Task: estimate the HSE06+D3(BJ) result for LuH₂I [R-3m].
Answer: bulk modulus 45 GPa

Task: estimate the PET-MAD-S 1.6 (machine-learned potential) result for ordered Ti₂BiSb₂.₅As₀.₅ [Amm2].
Answer: bulk modulus 83 GPa

Q: What does GGA-PBEsol give for MoNbCSn [P-3m1]?
A: The bulk modulus is 188 GPa.

Task: estimate the PET-OMat-S (machine-learned potential) result for Hf₈Fe₃Ni intermetallic [P422].
Answer: bulk modulus 126 GPa

Q: What does PET-OMat-S (machine-learned potential) give for TaWMoRh intermetallic [P4mm]?
A: The bulk modulus is 240 GPa.

Q: What does GGA-PBEsol give for Mo2RuCu [Cmmm]?
A: The bulk modulus is 268 GPa.

Task: estimate the GGA-PBEsol result for zirconium palladium nitride (Zr₂PdN) [R3m].
Answer: bulk modulus 177 GPa

Task: estimate the MACE-MPA-0 (machine-learned potential) result for WV3N4 [Pmm2].
Answer: bulk modulus 292 GPa